Simulation summary

Crystal; Space group; System; Functional; Work function Φ [eV]
MgZrNi2; Fm-3m; (110) slab, 6.6 Å slab; r²SCAN; 3.96